DFT results

When a Cl atom (bonded to 2 Hf of the surface) of reacted TaCl5 (split into Cl4Ta (on Hf and O) and Cl (on Hf)) on bare monoclinic HfO2(001) (coverage 0.95 per nm²) is calculated with r²SCAN ΔSCF on r²SCAN+rVV10 geometries (remark: not checked against measurements; the surface is metastable, as it has a lower form; other products may be lower), the ΔBE Cl 2p3/2 vs. gaseous TaCl5 reference averaged over 5 Cl atoms bonded to Ta is -1.63 eV, the ΔBE_i(Cl 2p3/2) vs. gas-phase TaCl5 (Cl bonded to Ta), mean over 5 such atoms is -0.59 eV and the screening-induced part of the Cl 2p3/2 core-level shift relative to the average of 5 Cl atoms bonded to Ta in free TaCl5 molecules is -1.04 eV.